Calculated properties

When S diffusion along the coincidence interface of Rh(111) with bcc Ta(110) (surface cell ratio 6:5, misorientation 19.5°, Ta strain ε1 = -0.4%, ε2 = -2.4%) is calculated with r²SCAN (remark: this method missed its lab check; an idealized interface; metastable, as the host can rebuild around the defect; the defect probably lies lower away from the interface), the ΔE of the S interstitial or interstitialcy vs. the most stable S configuration there is 1.06 eV.